Simulation summary

| Compound | Symmetry | Case | Theory | Result |
|---|---|---|---|---|
| HfVS$_{4}$ | P2/m | - | DFT (LDA) | near-Fermi-level density of states (DOS, window half-width ≈ 0.4 eV) 0.548 states/eV per atom; spin polarisation in the vicinity of the Fermi level 43.20 %; maximum spin magnetic moment on a single atom 0.716 Bohr magnetons |
| D023 hafnium trialuminide | I4/mmm | substitutional scandium on the hafnium site ($\mathrm{Sc_{Hf}}$), 1 in 10 | DFT (PBE) | near-Fermi-level density of states (DOS, window half-width ≈ 0.4 eV) 0.279 states/eV per atom |